| compound | symmetry | system | theory | remark | result |
|---|---|---|---|---|---|
| ordered WS0.25Se1.75 | P3m1 | +2.4% axial strain in the [1-100] direction | PET-MAD-S 1.6+D3(BJ) (machine-learned potential) | - | elastic strain energy 6.771 meV/atom; uniaxial normal stress (compression negative) 4.322 GPa |
| MoSn2 | P6222 | +1.6% biaxial strain in the (0001) plane | r²SCAN | - | elastic strain energy 7.306 meV/atom; mean in-plane stress (negative in compression) 3.636 GPa |
| ordered InP0.5As0.5 | Cm | (001)-plane biaxial strain: +1.6%, cell clamped out of plane | LDA | - | elastic strain energy 6.238 meV/atom; mean in-plane stress (negative in compression) 2.309 GPa |
| HfTeF2 | P4/mmm | +2% biaxial strain parallel to (001) | WC | - | elastic strain energy 12.10 meV/atom; mean in-plane stress (negative in compression) 4.084 GPa |
| AlN | - | -1.5% biaxial strain parallel to (0001) | GGA-PBE | - | elastic strain energy 7.087 meV/atom; mean in-plane stress (negative in compression) -7.170 GPa |
| ordered SrTi0.5Hf0.5O3 | Amm2 | -2% biaxial strain parallel to (001) | PET-OMAD-S+D3(BJ) (machine-learned potential) | - | elastic strain energy 10.55 meV/atom; mean in-plane stress (negative in compression) -6.830 GPa |
| SbSeI | Pnma | +0.5% axial strain in the [100] direction | r2SCAN+D3(BJ) | doubtful: it includes the strain energy of another functional's geometry | elastic strain energy -0.591 meV/atom |
| double perovskite Ba2ScNbO6 | Fm-3m | -1.6% biaxial strain parallel to (001) | GGA-PBEsol | - | elastic strain energy 8.271 meV/atom; mean in-plane stress (negative in compression) -5.933 GPa |
| GaBP2 | P3m1 | -0.8% biaxial strain parallel to (0001) | PBE+D3(BJ) | - | elastic strain energy 1.743 meV/atom; mean in-plane stress (negative in compression) -2.031 GPa; m_h* (harmonic average over directions) 0.325 mₑ |
| ordered Cd0.5Zn0.5O | P3m1 | -1.5% biaxial strain parallel to (0001) | GGA-PBEsol | - | elastic strain energy 2.911 meV/atom; mean in-plane stress (negative in compression) -2.109 GPa |
| BN | F-43m | +3% uniaxial strain along [111] | PBE+D4 | - | elastic strain energy 15.05 meV/atom; uniaxial normal stress (compression negative) 26.85 GPa |
| YScTa2O8 | C2 | +2.25% shear strain between [100] and [010] | MACE-MPA-0 (machine-learned potential) | - | elastic strain energy 0.514 meV/atom; shearing stress (τ) 0.616 GPa |
| Rb4Si2GeCS2 | Cm | +0.8% axial strain in the [100] direction | GGA-PBE | - | elastic strain energy 0.138 meV/atom; uniaxial normal stress (compression negative) 0.215 GPa |
| ordered Cd0.5Zn0.5S | P3m1 | uniaxial strain ∥ [0001]: +2%, transverse dimensions constant | Stillinger-Weber (force field) | - | elastic strain energy 3.317 meV/atom; uniaxial normal stress (compression negative) 2.265 GPa |
| SnGeTe2 | - | sheet, +1% biaxial strain in its plane | PET-MAD-S 1.6 (machine-learned potential) | doubtful: it relaxed to a cell whose proportions differ from the given one's by over 8% | elastic strain energy 1.303 meV/atom; mean normal membrane stress (tension positive) 0.402 N/m |
| double perovskite Cs2AgInF6 | Fm-3m | -3% uniaxial strain along [001] | MACE-MPA-0 (machine-learned potential) | - | elastic strain energy 1.330 meV/atom; uniaxial normal stress (compression negative) -0.812 GPa |
| ordered Hf1.5Zr1.5CN | Pm | -0.8% biaxial strain parallel to (010) | PET-OMAD-S (machine-learned potential) | - | elastic strain energy 2.251 meV/atom; mean in-plane stress (negative in compression) -3.086 GPa |
| 10H-ZnS | - | -0.5% axial strain in the [11-20] direction | Stillinger-Weber (force field) | - | elastic strain energy 0.099 meV/atom; uniaxial normal stress (compression negative) -0.325 GPa |
| ordered Zr0.25Hf0.5Ti0.25S2 | C222 | +2% axial strain in the [001] direction | PET-OMAD-S (machine-learned potential) | - | elastic strain energy 2.448 meV/atom; uniaxial normal stress (compression negative) 1.785 GPa |
| ordered W0.25Mo0.75S1.5Se0.5 | P3m1 | (0001)-plane biaxial strain: +4.5%, cell clamped out of plane | GFN1-xTB (tight binding) | doubtful: it relaxed to a cell whose proportions differ from the given one's by over 8% | elastic strain energy 40.78 meV/atom; mean in-plane stress (negative in compression) 7.402 GPa |
| Ba2YNbO6 | Fm-3m | +1% biaxial strain in the (111) plane | GGA-PBE | - | elastic strain energy 2.238 meV/atom; mean in-plane stress (negative in compression) 2.305 GPa |
| ordered Hg0.5Zn0.5S0.75Se0.25 | P3m1 | -1.2% biaxial strain parallel to (11-20) | Stillinger-Weber (force field) | - | elastic strain energy 2.506 meV/atom; mean in-plane stress (negative in compression) -1.471 GPa |
| TaWMo2Se8 | Pmm2 | +3% biaxial strain parallel to (010) | PBE+D3(BJ) | - | elastic strain energy 22.89 meV/atom; mean in-plane stress (negative in compression) 5.853 GPa |
| anatase-type ZrO2 | - | +2% biaxial strain parallel to (001) | SevenNet-0 (machine-learned potential) | - | elastic strain energy 8.010 meV/atom; mean in-plane stress (negative in compression) 4.262 GPa |
| MgCd2CoO4 | Cm | -4.5% uniaxial strain along [001], other dimensions held | MACE-MPA-0 (machine-learned potential) | doubtful | elastic strain energy 14.12 meV/atom; uniaxial normal stress (compression negative) -6.666 GPa |
| Li2ZnOSe | P4/mmm | uniaxial strain ∥ [100]: +2.4%, transverse dimensions constant | MACE-MPA-0 (machine-learned potential) | - | elastic strain energy 2.509 meV/atom; uniaxial normal stress (compression negative) 2.467 GPa |
| AlBN2 | P-4m2 | +3.6% shear deformation between [100] and [001] | r²SCAN | - | elastic strain energy 7.387 meV/atom; shearing stress (τ) 8.127 GPa |
| Fe2InO4 | R-3m | -1.5% biaxial strain in the (0001) plane | PET-OMat-S (machine-learned potential) | - | elastic strain energy 4.545 meV/atom; mean in-plane stress (negative in compression) -3.997 GPa |
| TiTaAl6 | Cmmm | -3% biaxial strain in the (001) plane | EAM (force field) | doubtful: it relaxed to a cell whose proportions differ from the given one's by over 8% | elastic strain energy 15.18 meV/atom; mean in-plane stress (negative in compression) -4.880 GPa |
| Ta3Mo2VC6 | Pm | -1.5% biaxial strain parallel to (100) | SevenNet-0 (machine-learned potential) | - | elastic strain energy 4.388 meV/atom; mean in-plane stress (negative in compression) -4.355 GPa |
| ordered Li3OCl0.5Br0.5 | P4/mmm | +3.6% axial strain in the [001] direction | LDA | - | elastic strain energy 3.720 meV/atom; uniaxial normal stress (compression negative) 2.813 GPa |
| MoO2Br2 | - | 2D sheet, both in-plane lattice constants changed by +1% | GGA-PBE | - | elastic strain energy 0.788 meV/atom; mean normal membrane stress (tension positive) 0.504 N/m |